Calculated properties

| Formula | Symmetry | Theory | Result |
|---|---|---|---|
| cubic Ta2NbW | Fm-3m, cubic | DFT-r2SCAN | bulk modulus 222 GPa |
| tetragonal Zr2OsPdSb2 | I-42d, tetragonal | r2SCAN shifted to the HSE06 gap | calculated onset above band gap 0.53 eV; onset of direct absorption at 10 per μm 2.19 eV; direct absorption at 589 nm 4.5 per μm; efficiency of an ideal solar cell 0.5 μm thick by direct absorption 19.2 % |